Computed values

Within ωB97X-D3(BJ), gaseous SiF2(OtBu)⁺ (singlet, cation of: (tert-butoxo)difluorosilicon) is found to have a vibrational zero-point energy of 3.640 eV.
Within ωB97X-D3(BJ), gaseous AlCl2(SH)⁺ (doublet, cation of: dichloro(sulfanyl)aluminium) is found to have a vibrational zero-point energy of 0.327 eV, a smallest harmonic wavenumber of 51 cm-1 and a highest vibrational frequency in the harmonic approximation of 2674 cm-1.
gaseous NMe (name: methylnitrogen) was studied in ωB97X-D3(BJ), where its vibrational zero-point energy equals 1.013 eV, its smallest harmonic wavenumber equals 965 cm-1 and its highest vibrational frequency in the harmonic approximation equals 3051 cm-1.
Within ωB97X-D3(BJ), gaseous InCl2(NEtMe) (name: dichloro(ethylmethylamido)indium) is found to have a vibrational zero-point energy of 3.082 eV.
Within ωB97X-D3(BJ), gaseous GeI⁺ (singlet, cation of: iodogermylidyne radical) is found to have a vibrational zero-point energy of 0.020 eV and a harmonic vibrational frequency of 330 cm-1.
gaseous WH4⁻ (quartet, anion of: tungsten tetrahydride) was studied in ωB97X-D3(BJ), where its vibrational zero-point energy equals 0.560 eV, its smallest harmonic wavenumber equals 312 cm-1 and its highest vibrational frequency in the harmonic approximation equals 1768 cm-1.
Within ωB97X-D3(BJ), gaseous BH3(AsH3) (name: (arsine)trihydridoboron) is found to have a vibrational zero-point energy of 1.486 eV, a smallest harmonic wavenumber of 185 cm-1 and a highest vibrational frequency in the harmonic approximation of 2558 cm-1.
gaseous AlMe(OMe)2⁻ (doublet, anion of: dimethoxo(methyl)aluminium) was studied in ωB97X-D3(BJ) (remark: the ion is at best metastable), where its vibrational zero-point energy equals 3.202 eV.